| Crystal | Case | Functional | Remark | Result |
|---|---|---|---|---|
| (100) face of bare copper | ordered monolayer of the carboxylic acid C7H6O2 (R-COOH → RCOO* + ½ H2, R = phenyl), 3.94 molecules per nm², 2 per cell | r2SCAN+rVV10 on rev-vdW-DF2 geometries | not checked against measurements | reaction energy per molecule (from the uncoated surface and the gas, negative if favourable) -1.56 eV; work function of the uncoated surface 4.69 eV |
| clean monoclinic HfO2(-111) | ordered monolayer of the sulfonic acid C10H5F17O3S (R-SO3H → RSO3* + H*, R = 1H,1H,2H,2H-perfluorodecyl, H* on a surface anion), 2.29 molecules per nm², 1 per cell | r2SCAN+rVV10 on rev-vdW-DF2 geometries | not checked against measurements | reaction energy per molecule (from the uncoated surface and the gas, negative if favourable) -4.23 eV |
| bare (0001)-oriented α-Al2O3 substrate | ordered monolayer of the thiol C6H6S (R-SH → RS* + H*, R = phenyl, H* on a surface anion), 2.56 molecules per nm², 1 per cell | r2SCAN+rVV10 on rev-vdW-DF2 geometries | not checked against measurements | reaction energy per molecule (from the uncoated surface and the gas, negative if favourable) -2.34 eV |